First-principles data

Crystal & System & Theory & Remark & Adsorption energy for molecular (undissociated) adsorption, negative if favourable [eV] \\
\hline
OH-terminated amorphous Al2O3 (7.2 OH nm⁻²) & benzaldehyde adsorbed, 1.11 nm² supercell & rev-vdW-DF2//r2SCAN+rVV10 & not checked against measurements; one patch of a glass that a learned potential made; the slab has a lower form & -1.08 \\
OH-terminated amorphous SiO2 (4.1 OH nm⁻²) & tetrakis(dimethylamido)hafnium adsorbed on a full inhibitor layer of trimethoxy(phenyl)silane (bound by SiPh(OMe)3 + H* → SiC8H11O2* + CH4O; 2.1 per nm²), less one molecule per cell,, 1.45 nm² supercell & rev-vdW-DF2//r2SCAN+rVV10 & not checked against measurements; one patch of a glass that a learned potential made; the reference layer relaxed to a lower form; the slab has a lower form & -0.92 \\
clean Ru(0001) surface & tricarbonyl(2,3-dimethylbutadiene)ruthenium adsorbed on a full inhibitor layer of ethanol (bound by EtOH → C2H5O* + ½ H2; 5.7 per nm²), less one molecule per cell,, 1.57 nm² supercell & optB88-vdW//r2SCAN+rVV10 & not checked against measurements; it binds more strongly between the inhibitors & -0.54 \\
NH2/NH-terminated amorphous Si3N4 (4.3 NH2/nm², 4.3 NH/nm²) & Hf(NO3)4 adsorbed, 1.16 nm² supercell & optB88-vdW//r2SCAN+rVV10 & not checked against measurements; one patch of a glass that a learned potential made; the slab has a lower form & -1.90 \\
bare TiN(100) & tetrakis(dimethylamido)molybdenum adsorbed on a full inhibitor layer of acetylacetone (enol) (bound by Hacac → C5H7O2* + ½ H2; 3.4 per nm²), 1.78 nm² cell & rev-vdW-DF2//r2SCAN+rVV10 & not checked against measurements; its electronic state is in doubt & -0.49 \\
clean W(110) surface & tetrakis(dimethylamido)hafnium adsorbed on a full inhibitor layer of hexafluoroacetylacetone (enol) (bound by Hhfac → C5HO2F6* + ½ H2; 2.0 per nm²), 1.48 nm² supercell & rev-vdW-DF2//r2SCAN+rVV10 & not checked against measurements & -0.84 \\
bare Mo(110) & Mo(CO)6 adsorbed on a full inhibitor layer of hexanethiol (bound by HexSH → C6H13* + S* + ½ H2; 2.6 per nm²), 1.54 nm² cell & r2SCAN+rVV10 & not checked against measurements & -0.61 \\
bare amorphous HfO2 & MoO2Cl2 adsorbed on a full inhibitor layer of butanethiol (bound by BuSH → C4H9S* + H*; 0.8 per nm²), 1.19 nm² cell & rev-vdW-DF2//r2SCAN+rVV10 & not checked against measurements; one patch of a glass that a learned potential made & -2.09 \\